Calculated properties

crystal & space group & system & method & remark & ΔEf [eV] \\
\hline
Ta2Ru & Cmcm & neutral missing Ru atom (VRu), 36-atom simulation cell, Ru-rich chemical potentials & PBEsol & - & 2.53 \\
Y2CuZnAs2O2 & P-4m2 & neutral Cu antisite on the Y site (CuY), 32-atom supercell, referenced to the pure elements & PBEsol & - & 7.49 \\
In2Al3P5 & I-4m2 & neutral In antisite on the Al site (InAl) (site 2 of 2), 30-atom supercell, referenced to the pure elements & TPSS & doubtful: it includes the strain energy of another functional's geometry & 0.93 \\
Y2ScZn & P4mm & neutral Zn self-interstitial (Zn(i)), 32-atom supercell, referenced to the pure elements & N12 & doubtful: it includes the strain energy of another functional's geometry & 0.86 \\